Simulation summary

Si substituting for As (site 2 of 4) in InGa2Al3As6 in R3 (1 in 24) was studied in GGA-PBEsol, where its substitution energy E_sub equals 1.83 eV.